crystal, symmetry, method, result
Li6IrO6, R-3, DFT (r2SCAN), Ir 5d orbital occupancy per atom 6.0; barycentre of the filled part of the Ir 5d band referenced to the valence band edge Ev -5.02 eV; O 2p orbital occupancy per atom 5.1; barycentre of the filled part of the O 2p band referenced to the valence band edge Ev -2.60 eV
cubic scandium zinc germanide (Sc6Zn23Ge), No. 225, DFT (r2SCAN), "Sc 3d orbital occupancy per atom 2.3; scandium 3d band centre (filled states only, Fermi level at zero) -1.73 eV; Zn 3d orbital occupancy per atom 10; zinc 3d band centre (filled states only, Fermi level at zero) -7.70 eV; Ge 4s orbital occupancy per atom 1.5; germanium 4s band centre (filled states only, Fermi level at zero) -8.46 eV"